DFT results

We ran r²SCAN on the Σ11 (441)/(-2-25)[1-10] asymmetric tilt grain boundary in fcc Al (remark: a lower structure may exist) and found that its shortest Al-Al distance is 2.59 Å.
When the Σ19 (532)[-111] symmetric tilt grain boundary in L12 Al3Sc is calculated with r²SCAN, the shortest Al-Al distance is 2.59 Å, the shortest Al-Sc distance is 2.76 Å and the shortest Sc-Sc distance is 3.68 Å.